DFT results

Formula  System  Theory  Remark  Eth (thermochemical, 0 K) [eV]
the gas-phase ion-pair formation e⁻ + AlF3(NCMe) → AlF2(NCMe)⁺ + F⁻ + e⁻  NCMe: acetonitrile  r²SCAN-D4//ωB97X-D3(BJ)  not checked against measurements  9.62